transition-state theory on HSE06-D3(BJ)//r²SCAN+rVV10 (no better than guessing on published processes) gives the initial uptake of tricarbonyl(2,3-dimethylbutadiene)ruthenium with no inhibitor on amorphous WO3 with 4.1 OH per nm² (a model of tungsten's native oxide) versus methylated amorphous SiO2 (a model of SiOCH), with 2.8 Si-CH3 and 1.4 OH per nm² (at 10 Pa precursor) (remark: r2SCAN+rVV10 missed its lab check on sticking probabilities; first steps on ideal surfaces, not a film's selectivity; one patch of a glass that a learned potential made; the limits are for a further step that takes 1 s or no time; the slab may have a lower form; this approach missed its lab check on selectivity; uptake on SiOCH may be too low; uptake on oxidised W may be too low) a lower limit of log10 of the uptake rate on oxidised W over that on SiOCH at 150 °C of 2.5, a lower limit of log10 of the uptake rate on oxidised W over that on SiOCH at 250 °C of -0.5, a lower limit of log10 of the uptake rate on oxidised W over that on SiOCH at 350 °C of -1.2, an upper limit of log10 of the uptake rate on oxidised W over that on SiOCH at 150 °C of 9.6, an upper limit of log10 of the uptake rate on oxidised W over that on SiOCH at 250 °C of 10.0 and an upper limit of log10 of the uptake rate on oxidised W over that on SiOCH at 350 °C of 9.6.